DFT results

crystal & symmetry & theory & result \\
\hline
Cs2AuBr & P4/mmm & G₀W₀@r²SCAN (with r²SCAN's spin-orbit coupling added) & calculated spin-orbit-corrected G0W0 minimum direct gap 4.26 eV; calculated difference between the direct and fundamental band gaps (G0W0+SOC) 0.23 eV \\
rutile-type CoF2 & - & spin-polarised G₀W₀@HSE06 (with PBE+U's spin-orbit coupling added) & conduction band edge spin splitting (HSE06+G0W0 with SOC) 0.00 eV; SOC-corrected G₀W₀ bandgap (HSE06 starting point) 6.99 eV; energy of the lowest unoccupied d state above the CBM (G0W0 on HSE06, with SOC) 0.82 eV \\
Cs2TlYI6 & Fm-3m & HSE & calculated E_g^dir 3.88 eV \\
Cs2SiF6 & P-3m1 & r²SCAN & density 4.32 g/cm3; cohesion energy 4.65 eV per atom \\
WIr2 & Pnma & r²SCAN & magnetic moment per atom 0.0 μ_B/atom \\
Ca2Mn2AsBr5 & P-3m1 & r²SCAN+U+rVV10 & density 3.72 g/cm3; E_hull (compound itself excluded from the hull) 7 meV atom⁻¹ \\
Li2Ni7Si3 & I4/mmm & r²SCAN & highest magnetic moment on any atom 0.12 Bohr magnetons; μ_0M_s 0.06 T; absolute spin polarisation at the Fermi level 8 %; energetic preference for ferromagnetism over the lowest-lying alternative ordering 1 meV per magnetic atom \\
Rb4Hf5O12 & P-3m1 & HSEsol & formation energy -3.1 eV per atom \\